DFT results

Q: What does DFT (PBEsol) give for PtPd2Mn (space group P4/mmm)?
A: The longitudinal wave speed cL in a polycrystal is 4.816 km/s, the speed of sound (shear waves, polycrystal) is 2.464 km/s and the θD^el is 338.5 K.

Q: What does SevenNet-l3i5+D3(BJ) (machine-learned potential) give for Hg3CdMgS5 (space group R3m)?
A: The ΔEf is -0.55 eV atom⁻¹.

Q: What does DFT (PBEsol) give for ZrHfO4 (space group Pmn2_1)?
A: The volume per atom is 9.8 A^3/atom.

Task: estimate the hybrid DFT (HSE06) result for PtRaBr6 (space group R-3m).
Answer: theoretical bandgap 2.05 eV

Q: What does hybrid DFT (HSE06) give for ZrMn2CdO6 (space group R3) (remark: without LO-TO splitting)?
A: The highest phonon wavenumber at q = 0 (without LO–TO splitting) is 645 cm-1.

Task: estimate the hybrid DFT (HSE06) result for In2Ge2ScGaSe6 (space group C2).
Answer: ΔEf -0.61 eV atom⁻¹

Q: What does PBEsol+DMFT give for InZnAgTi (space group Cmm2)?
A: The largest screened d-shell local moment in the paramagnetic phase is 0.429 Bohr magnetons, the maximum instantaneous local moment of a d shell is 1.736 Bohr magnetons and the effective mass enhancement is 1.358.

Task: estimate the hybrid DFT (HSE06) result for CdSn3SSe3 (space group R3m).
Answer: electron effective mass m* 0.23 m₀